{"formula": "rutile SnO2", "sg": "P42/mnm", "case": "Ni on Sn's site, charge +1, spin 1/2, about C2v symmetry, nucleus: Sn with 6 O at 2.05 to 2.11 Å, 4.13 Å from the atom with the most spin, mean of 4 alike", "xc": "DFT-HSE06", "remark": "the isotropic part lacks core polarization", "tin-119 hyperfine tensor eigenvalue with the smallest absolute value [MHz]": 9.72, "principal ¹¹⁹Sn hyperfine coupling constant of intermediate magnitude [MHz]": 10.7, "largest-magnitude principal value of the ¹¹⁹Sn hyperfine tensor [MHz]": 10.9}